Simulation summary

crystal	system	functional	remark	result	observed
film of NaCl-type HoAs (100) on rhombohedral Al₄C₃ (0001)	-	r2SCAN+rVV10	-	shortest distance across 2.62 Å; interface dipole 0.32 eV	-
largely disordered Zr₃Pt in contact with amorphous ZrO₂, with 2 interfacial O atoms per nm²	-	r2SCAN	a learned potential made the glass	work function of the parted electrode 3.597 eV; unrelaxed work of separation 4.181 J/m²	-
PbTa on amorphous HfSiO4	-	r2SCAN with HSE06 band edges	a learned potential made the glass; doubtful	hole barrier 4.377 eV	-
monolayer h-BN on TaN(100)	-	r2SCAN+rVV10 with HSE06 band edges	-	electron barrier 1.337 eV; hole barrier 4.284 eV	-
titanium substitution for nickel at the type B interface between NiSi₂(111) and Si(111)	1.95×10¹⁴ cm⁻²	r2SCAN	another sort of site lies lower; an idealized interface; this method failed its lab check	electron barrier 0.12 eV; hole barrier 0.66 eV	-
TiSi/Ge (110) interface	-	r2SCAN	-	interface energy 1.13 J/m²	-
amorphous Ti₀.₈Be₀.₂O₁.₁N₀.₄₇/GaN interface	-	dielectric-dependent PBE0	a learned potential made the glass	computed insulator gap 3.238 eV	-
monolayer MoSSe (S side down) on WSi2(110)	-	r2SCAN+rVV10	-	unrelaxed work of separation 1.016 J/m²; spacing 2.623 Å; work function of the contact 4.298 eV; change of vacuum level on adding the sheet -0.195 eV	-
cubic GaAs (100)/cubic ZnSe (100) heterojunction, coincidence cell 2	-	HSE06	-	valence offset (film less substrate) 0.58 eV	the interface of GaAs with ZnSe: valence band offset = 1 eV (GaAs's edge is the higher, approximate value)
Pm-3m Ti3AlC(110) on P-3m1 SrMg2N2(10-11)	-	r2SCAN+rVV10	this method failed a lab check: work of separation	work of separation 2.05 J/m²	-
film of half-Heusler LiAlGe (110) on tetragonal MgF₂ (110)	-	r2SCAN+rVV10	-	work of separation 0.51 J/m²; shortest distance across 1.81 Å; interface dipole -0.06 eV	-
film of cubic CaF₂ (110) on monoclinic SrBi₂O₄ (100)	-	r2SCAN+rVV10	-	work of separation 0.34 J/m²; shortest distance across 2.56 Å; interface dipole 0.24 eV	-
Ag (111) deposited on anatase-structured TiO₂ (101)	-	r2SCAN+rVV10	-	spacing 2.26 Å	-
IrSn/BeTe (001) interface	-	r2SCAN	-	interface energy 0.82 J/m²	-
film of cubic Si (100) on rock-salt MgO (100)	-	r2SCAN+rVV10	-	work of separation 0.66 J/m²; shortest distance across 1.73 Å; interface dipole 2.03 eV	-
Au(001) contact on GaAs(001) with Ga replaced by Si at the interface	1.56×10¹⁴ cm⁻²	HSE06	the reference site may not be converged; a lone dopant may differ; an idealized interface; the same calculation in r2SCAN failed its lab check on Si and Ge	segregation energy (from the interior of GaAs) -1.12 eV	-
Pd/AlGaN₂ (101̄0) interface	-	r2SCAN with HSE06 band edges	this method failed its lab check	electron barrier 2.44 eV; hole barrier 1.74 eV	-
MoTeSe/Mo₀.₅W₀.₅Te₂ bilayer	-	r2SCAN+rVV10	-	binding energy 17.54 meV/Å²; spacing 3.673 Å; interface dipole 0.117 eV	-
TiN(001) film on InP(001) substrate, Be on the In site at the interface	1.43×10¹⁴ cm⁻²	r2SCAN	the Fermi level reaches a band edge; an idealized interface; this method failed its lab check on Si and Ge	shift of the electron barrier (doped less clean) 1.02 eV	-
RhO₂/ZnO (0001̄) interface	-	r2SCAN	-	interface energy 1.62 J/m²	-
amorphous Al₀.₉Nb₀.₁O₁.₆/4H-SiC interface	-	r2SCAN with hybrid band edges	a learned potential made the glass	hole barrier 3.057 eV	-
P63/mmc AuSn(0001) on Pnnm RuP2(010)	-	r2SCAN+rVV10	-	shortest distance across 2.38 Å; interface dipole -0.89 eV	-
film of cubic Cu₃Au (111) on hexagonal MoSe₂ (0001)	-	r2SCAN+rVV10	this method failed a lab check: work of separation	work of separation 0.74 J/m²	-
P63/mcm Y5Si3(0001) on Pnma GeS(100)	-	r2SCAN+rVV10	this method failed a lab check: work of separation	work of separation 2.45 J/m²	-